r2SCAN gives Sr3AuZn intermetallic in Pmmn a spectral position of the reflectivity minimum of 390 nm and a reflectivity at the bottom of the spectral dip of 34 %. r2SCAN gives ordered Mg0.5Zn0.5Pd3 in P4/mmm a spectral position of the reflectivity minimum of 610 nm and a reflectivity at the bottom of the spectral dip of 56 %. r2SCAN gives La6Sn3N2 in I4/mmm a spectral position of the reflectivity minimum of 570 nm and a reflectivity at the bottom of the spectral dip of 38 %. r2SCAN gives the strontium palladium phosphide Sr2Pd3P3 in Immm a spectral position of the reflectivity minimum of 550 nm and a reflectivity at the bottom of the spectral dip of 35 %. r2SCAN gives Y8GaAs3Se4 in R-3m a spectral position of the reflectivity minimum of 600 nm and a reflectivity at the bottom of the spectral dip of 23 %. r2SCAN predicts that Ba5Ga5Si in P-6m2 has a spectral position of the reflectivity minimum of 470 nm and a reflectivity at the bottom of the spectral dip of 46 %. r2SCAN gives TmNiAl intermetallic in P-62m a spectral position of the reflectivity minimum of 670 nm and a reflectivity at the bottom of the spectral dip of 47 %. r2SCAN predicts that the barium copper arsenide BaCuAs2 in Fmm2 has a spectral position of the reflectivity minimum of 500 nm and a reflectivity at the bottom of the spectral dip of 32 %. r2SCAN predicts that ScZrNi2Sn2 in R3m has a spectral position of the reflectivity minimum of 530 nm and a reflectivity at the bottom of the spectral dip of 41 %. r2SCAN gives the yttrium copper aluminum silicide Y2Cu4AlSi3 in P-4m2 a spectral position of the reflectivity minimum of 530 nm and a reflectivity at the bottom of the spectral dip of 45 %. r2SCAN predicts that LaNi2BiAs in P4/nmm has a spectral position of the reflectivity minimum of 410 nm and a reflectivity at the bottom of the spectral dip of 37 %. r2SCAN predicts that Nb6GaSn intermetallic in Amm2 has a spectral position of the reflectivity minimum of 430 nm and a reflectivity at the bottom of the spectral dip of 51 %. r2SCAN gives Hf4AuSiC2 in P-6m2 a spectral position of the reflectivity minimum of 610 nm and a reflectivity at the bottom of the spectral dip of 44 %. r2SCAN gives Ir3Zn2Ga intermetallic in Cmmm a spectral position of the reflectivity minimum of 650 nm and a reflectivity at the bottom of the spectral dip of 37 %. r2SCAN+rVV10 gives the copper selenide CuSe in Cmcm a spectral position of the reflectivity minimum of 660 nm and a reflectivity at the bottom of the spectral dip of 33 %. r2SCAN+rVV10 predicts that the calcium yttrium selenide Ca4YSe5 in I4/mmm has a spectral position of the reflectivity minimum of 720 nm and a reflectivity at the bottom of the spectral dip of 5 %. r2SCAN+rVV10 predicts that the bismuth indium telluride BiIn2Te3 in Immm has a spectral position of the reflectivity minimum of 520 nm and a reflectivity at the bottom of the spectral dip of 59 %. r2SCAN+rVV10 predicts that Y6ZnTe3Se2 in C2/m has a spectral position of the reflectivity minimum of 440 nm and a reflectivity at the bottom of the spectral dip of 25 %. r2SCAN predicts that Mg3Ni4Sn2 intermetallic in P-3m1 has a spectral position of the reflectivity minimum of 670 nm and a reflectivity at the bottom of the spectral dip of 42 %. r2SCAN gives TiPdPtZn intermetallic in F-43m a spectral position of the reflectivity minimum of 530 nm and a reflectivity at the bottom of the spectral dip of 40 %. r2SCAN gives Hf3AlCN in P-3m1 a spectral position of the reflectivity minimum of 440 nm and a reflectivity at the bottom of the spectral dip of 44 %. r2SCAN predicts that Y2Pd2Ga intermetallic in Immm has a spectral position of the reflectivity minimum of 400 nm and a reflectivity at the bottom of the spectral dip of 31 %. r2SCAN gives Sr2Ag4GaSn3 intermetallic in P-4m2 a spectral position of the reflectivity minimum of 470 nm and a reflectivity at the bottom of the spectral dip of 35 %. r2SCAN predicts that Hf2Zn3Ga intermetallic in Pmm2 has a spectral position of the reflectivity minimum of 420 nm and a reflectivity at the bottom of the spectral dip of 40 %.